Computed values

compound	space group	case	functional	remark	formation energy [eV atom⁻¹]	experimental value
HfNb2MnP2	Pmn21	-	DFT-PBE	doubtful: it includes the strain energy of another functional's geometry	-0.75	-
Bi1 Sb1 Se2 Te1	C2/m, monoclinic	-	PBE+D3(BJ)	-	-0.25	-
Co1 Ni1 Pt2	Cmmm, orthorhombic	-	PET-OMat-S (machine-learned potential)	-	-0.10	-
NiAs-type AlAs	P6_3/mmc, hexagonal	-	PET-OMat-S (machine-learned potential)	-	-0.20	AlAs (F-43m): formation enthalpy = -116.3 kJ/mol, or -0.6027 eV/atom (298.15 K)
Ag1 In4 Ni1	I422, tetragonal	-	DFT-PBE	-	-0.04	-
Al2 Ga1 In3 O12 Zn3	Cm, monoclinic	-	MACE-MPA-0 (machine-learned potential)	-	-2.06	-
Ag3 Cu1 Hf2 Sc2	I4mm, tetragonal	-	DFT-PBE	doubtful: it includes the strain energy of another functional's geometry	-0.10	-
Ge1 Ni1 Pt1 Si1	Pmc2_1, orthorhombic	-	DFT-PBEsol	doubtful: it includes the strain energy of another functional's geometry	-0.51	-
marcasite FeTe2	Pnnm, orthorhombic	-	DFT-PBEsol	-	-0.27	formation enthalpy = -17.3 kcal/mol (ε, 298 K)
rock-salt BaS	-	-	DFT-PBE	-	-2.16	formation enthalpy = -460 kJ/mol (298 K)
B2 N1 P1	R3m, rhombohedral	-	DFT (LDA)	doubtful: it includes the strain energy of another functional's geometry	-0.43	-
Mo2Te3S	Cm	sheet, 1 layer	rev-vdW-DF2	-	-0.35	-
Cu3Au-type Pd3Sn	-	-	PET-MAD-S 1.6 (machine-learned potential)	-	-0.50	-
Ba1 Hf1 O6 Pb1 Sr1	Pmmm, orthorhombic	-	DFT-PBE	doubtful: it includes the strain energy of another functional's geometry	-2.48	-
MgCd3S2Te2	R3m	-	PET-OMAD-S (machine-learned potential)	-	-0.60	-
Co1 Ir2 Ru1 Si8	Cmmm, orthorhombic	-	MACE-MPA-0 (machine-learned potential)	-	-0.43	-